Q: What does a learned potential, harmonic, on a structure that the potential relaxed and DFT didn't give for KMnVO₄ (space group I2₁2₁2₁, no. 24)?
A: The lowest optical phonon at Γ (negative if imaginary) by a learned potential is 73 cm⁻¹, the highest phonon at Γ without the LO shift by a learned potential is 831 cm⁻¹, the lowest phonon among the waves that double the cell (negative if imaginary) by a learned potential is 25 cm⁻¹, the most imaginary phonon (negative, or 0 if there is none) by a learned potential is 0 cm⁻¹, the top of the phonon spectrum by a learned potential is 898 cm⁻¹ and the mean phonon frequency by a learned potential is 346 cm⁻¹.